DFT results

With rev-vdW-DF2, we obtain for WMoSe2Te2 (Pm) (+1% uniaxial strain along [100]) a longest center-to-vertex distance in the Se coordination polyhedron of 2.689 angstrom and a mean lateral strain ε_lat of -0.318 %.

Calculations on TiO2 (P42/mnm, #136) (keeping the SnO2 lattice) with r2SCAN (remark: doubtful) yield an average electron effective mass of 1.13 mₑ. In experiments on unstrained TiO2 (anatase, I41/amd), the electron mass is 1 m_e (single crystal).

Calculations on B2 ErZn (Pm-3m) (+2% uniaxial strain along [110]) with PBEsol yield a total magnetic moment per atom of 1.19 μ_B/atom.

With PBEsol, we obtain for ordered Sn0.75Ge0.25 (C2/c, #15) (-3.6% equibiaxial strain in (001), other strain components zero) an average nearest-neighbor distance of 2.806 angstrom, a min. Ge–1NN distance of 2.645 angstrom and a longest center-to-vertex distance in the Ge coordination polyhedron of 3.013 angstrom.

Calculations on Ta3Zr2CrN6 (P3m1, #156) with PET-OMat-S (machine-learned potential) yield an isotropic shear modulus μ (Hill approximation) of 138.7 GPa, a polycrystalline Young's modulus (Hill) of 352.4 GPa, a single-crystal elastic constant C11 of 390.1 GPa, a single-crystal elastic constant C12 of 129.9 GPa, a single-crystal elastic constant C13 of 203.1 GPa and a single-crystal elastic constant C33 of 501.2 GPa.

With mBJ, we obtain for SnGe4Si7 (Cm) (+2.25% uniaxial strain along [010], other dimensions held) a mh* (harmonic average over directions) of 0.197 mₑ.

With PBE, we obtain for ordered In0.5Ga0.5As0.5P0.5 (Pmn21, #31) a calculated bandgap of 0.59 eV.

With LDA, we obtain for MgZn5O6 (P31m, #157) ((10-10) biaxial strain, ε = +2%) a strain energy Es of 5.400 meV per atom and a direction-averaged in-plane stress σip (positive for tension) of 3.959 GPa.

Calculations on Sr2TiSnO6 (P4/mmm, #123) (P4/mmm configuration, 67% heteroatomic pairs) with MACE-MPA-0 (machine-learned potential) yield a volume per atom of 13.0 Å^3/atom.

Calculations on AgHF2 (R-3m, #166) (P = 12 GPa) with GW (G0W0@PBE) yield a calculated Eg^dir of 3.789 eV.

With SevenNet-l3i5 (machine-learned potential), we obtain for CdZn2Te3 (P3m1) an isotropic shear modulus μ (Hill approximation) of 16.24 GPa, a polycrystalline Young's modulus (Hill) of 42.89 GPa, a single-crystal elastic constant C11 of 65.52 GPa, a single-crystal elastic constant C12 of 28.32 GPa, a single-crystal elastic constant C13 of 24.12 GPa and a single-crystal elastic constant C33 of 74.24 GPa.

With rVV10, we obtain for MnPS3 (C2/m) (remark: not the ground state) a volume per atom of 20.8 Å^3/atom.